Calculated properties

HSE06 hybrid DFT gives Ti_{Hf}-C_{O} in monoclinic HfO2 (No. 14) (charge +1, spin 1/2, on the O site with 3 Hf at a mean 2.08 Å, about C1 symmetry, nucleus: Hf with 6 O at 2.04 to 2.24 Å and 1 C at 2.36 Å, 2.36 Å from the atom with the most spin) (remark: hardly checked against measurements for such a metal; this charge is never the stable one; the isotropic part lacks core polarization) a ¹⁷⁷Hf HFC principal value Aii (lowest in magnitude) of 12.0 MHz, a ¹⁷⁷Hf A-tensor eigenvalue of intermediate magnitude of 12.6 MHz and a ¹⁷⁷Hf HFC principal value Aii (greatest in magnitude) of 18.7 MHz. HSE06 hybrid DFT gives v_{O}-N_{O} in HfZrO4 (No. 7) (polar orthorhombic phase, Hf and Zr in alternate (001) planes, charge 0, spin 1/2, on the O site with 1 Hf and 2 Zr at a mean 2.11 Å and the O site with 2 Hf and 2 Zr at a mean 2.19 Å, about C1 symmetry, nucleus: Hf with 6 O at 2.06 to 2.27 Å and 1 N at 2.15 Å, 6.39 Å from the atom with the most spin) (remark: the isotropic part lacks core polarization) a ¹⁷⁷Hf HFC principal value Aii (lowest in magnitude) of 23.8 MHz, a ¹⁷⁷Hf A-tensor eigenvalue of intermediate magnitude of 24.7 MHz and a ¹⁷⁷Hf HFC principal value Aii (greatest in magnitude) of 26.9 MHz. HSE06 hybrid DFT gives Al on Si's site next to N on O's site in HfSiO4 (I41/amd) (charge +1, spin 1/2, about C1 symmetry, nucleus: Hf with 8 O at 2.04 to 2.42 Å, 3.32 Å from the atom with the most spin) (remark: this charge is never the stable one; the isotropic part lacks core polarization) a ¹⁷⁷Hf HFC principal value Aii (lowest in magnitude) of 6.40 MHz, a ¹⁷⁷Hf A-tensor eigenvalue of intermediate magnitude of 6.50 MHz and a ¹⁷⁷Hf HFC principal value Aii (greatest in magnitude) of 9.86 MHz.